HSE06 hybrid DFT gives carbon substituted for silicon near the interface of SiO2 with the (1-100) face of 4H-SiC (0.3 Å into the 4H-SiC from interface 2, at a site bonded to 3 C + 1 O) (remark: one site in one model) a total spin magnetic moment (q = +2) of 0.00 Bohr magnetons, a nearest-neighbour distance of the C atom (C–C), q = +2 of 1.277 angstrom and a partial charge of the carbon atom from intrinsic atomic orbitals, charge state +2 of 0.20 e.